Formula & Space group & Method & Result \\
\hline
tetragonal BaTa6Re4As4 & P4/mmm & r2SCAN+rVV10 & volumetric mass density 13.06 g/cm^3; energy above the lowest-energy combination of other phases 143 meV atom⁻¹; cohesive energy 6.94 eV per atom; density of states at the Fermi level 0.36 per eV per atom \\
trigonal Ga2AlSe3 & P-31m & r2SCAN+rVV10 & volumetric mass density 4.50 g/cm^3; energy above the lowest-energy combination of other phases 38 meV atom⁻¹; cohesive energy 3.70 eV per atom \\